{"compound": "Cu5NiRh4", "space_group": "#156", "system": "+1% biaxial strain parallel to (0001), zero out-of-plane strain", "method": "PBEsol", "spin polarization around the Fermi energy [%]": -13.50, "largest local magnetic moment (spin contribution) [Bohr magnetons]": 0.647, "elastic strain energy [meV per atom]": 4.007, "mean in-plane stress σ∥ (positive = tensile) [GPa]": 4.923}
{"compound": "RuTlCsF6", "space_group": "#216", "method": "SOGGA11", "spin polarization around the Fermi energy [%]": -100, "largest local magnetic moment (spin contribution) [Bohr magnetons]": 1.509}
{"compound": "ReMoTe4", "space_group": "#187", "method": "rev-vdW-DF2", "spin polarization around the Fermi energy [%]": 11.97, "largest local magnetic moment (spin contribution) [Bohr magnetons]": 0.374}
{"compound": "ZnRhBa2Se6", "space_group": "#225", "method": "HSE06", "spin polarization around the Fermi energy [%]": -78.93, "largest local magnetic moment (spin contribution) [Bohr magnetons]": 0.326}